According to r2SCAN+rVV10, amorphous SiO2 with 1.4 free OH per nm² (1.45 nm² cell) (remark: one patch of a glass that a learned potential made; the site is in a strained three-membered ring; the surface is metastable, as it has a lower form) has a highest occupied level of the slab (relative to vacuum) of -7.85 eV and a lowest unoccupied level of the slab (relative to vacuum) of -2.07 eV.

According to r2SCAN+rVV10, the reaction SiH2Br2(g) → SiH2Br* + Br* (dissociative adsorption) at the two atoms of one dimer (bare Si and bare Si) on Cl-terminated Si(001)-2×1 (except at the reaction site) (2.36 nm² cell) (remark: its k-points omit Γ, so the gap may be too wide) has a highest occupied level of the slab (before the step, relative to vacuum) of -6.06 eV and a lowest unoccupied level of the slab (before the step, relative to vacuum) of -4.90 eV.